{"compound": "LaDy₃S₆", "space_group": "P2₁/m", "method": "DFT-r2SCAN", "average La vibrational frequency ωav [cm⁻¹]": 110, "average Dy vibrational frequency ωav [cm⁻¹]": 106, "average S vibrational frequency ωav [cm⁻¹]": 231}